Calculated properties

Within r2SCAN ΔSCF on r2SCAN+rVV10 geometries, a surface Ru atom (bonded to 9 Ru, and to Si of the adsorbate; level with the adsorbate-free surface's top heavy atom) beside the adsorbed product of the step SiCl4 → SiCl3* + Cl* on adsorbate-free Ru(0001) (coverage 0.99 per nm²) (remark: its lab check passed, but had no case like this; the product may have lower forms) is found to have a Ru 3d5/2 core-level binding energy (CLBE, Fermi-level reference, aligned to one measured peak) of 279.69 eV, a ruthenium 3d5/2 core-electron binding energy shift (ΔCEBE) from the same level in the substrate of -0.31 eV, a Ru 3d5/2 core-level shift excluding final-state screening, relative to the same line of the substrate of -0.39 eV and a screening component of the substrate-referenced ruthenium 3d5/2 binding-energy shift of 0.08 eV.